When the Zn_Ga-Mg_Ga complex in 3C-GaP (charge -1, spin 1/2, about Cs symmetry, nucleus: P with 4 Ga at 2.36 to 2.37 Å, 7.54 Å from the atom with the most spin) is calculated with r2SCAN on HSE06 geometries (remark: probably depends on the cell's size; the isotropic part lacks core polarization), the ³¹P Fermi contact hyperfine constant is 20.7 MHz and the anisotropic part of the ³¹P hyperfine tensor, (A∥ − a_iso)/2 is 12.4 MHz.